Simulation summary

1. amorphous SiO₂ with 4.1 OH/nm², benzotriazole adsorbed, slab cell with a surface area of 1.45 nm²: transition-state theory on optB88-vdW//r²SCAN+rVV10 (remark: not checked against measurements; one patch of a glass that a learned potential made; the slab has a lower form) Arrhenius activation energy of molecular desorption (250 °C) 1.56 eV, log10 of the rate constant of molecular desorption in s⁻¹ (150 °C) 0.2, log10 of the rate constant of molecular desorption in s⁻¹ (250 °C) 3.7, log10 of the rate constant of molecular desorption in s⁻¹ (350 °C) 6.1, log10 of the rate constant of molecular desorption in s⁻¹ (450 °C) 7.8